Computed values

MgGa2Te4 (No. 111) by DD-r2SCANH => calculated Eg^dir 1.693 eV
GaAl3N4 (No. 160), +1% biaxial strain in the (0001) plane by BEEF-vdW => volume 11.2 Å³/atom